Simulation summary

Compound & Symmetry & Case & Theory & Result \\
\hline
tetragonal barium digermanide & I4/mmm, No. 139 & - & DFT (r2SCAN) & density of states within about 0.2 eV of the Fermi level 0.334 states/eV per atom; mean Fermi velocity 9.624 10⁵ m/s; shear modulus (Hill average) 19.78 GPa; Young's modulus (Hill average) 52.39 GPa; energy relative to the I41/amd structure 263.0 meV/atom; Poisson's ratio (Hill average) 0.324 \\
orthorhombic SrZn2O3 & Immm, No. 71 & - & DFT (PBEsol) & energy of formation -1.91 eV/atom \\
tetragonal ScMnPb & P4/nmm, No. 129 & - & DFT (PBEsol) & bulk modulus 85 GPa \\
orthorhombic LiMoPO & Pmma, No. 51 & +1.2% (100) biaxial strain & DFT (r2SCAN) & calculated band gap 0.00 eV \\
hexagonal Ag2UF6 & P-62m, No. 189 & - & hybrid DFT (HSE06) & calculated band gap 3.04 eV \\
NaAs3O4I2 & Amm2 & at 8 GPa & M06 & calculated band gap 2.21 eV \\
CrPS4 & - & sheet & DFT (LDA) & largest spin moment on one atom 3.077 μB \\
rhombohedral Fe2Co2Si & R-3m, No. 166 & - & DFT (r2SCAN) & elastic constant C13 100.9 GPa; elastic constant C33 386.9 GPa; elastic constant C44 92.81 GPa; largest spin moment on one atom 2.775 μB; orbital moment of the most magnetic element 0.040 μB; Poisson's ratio (Hill average) 0.276 \\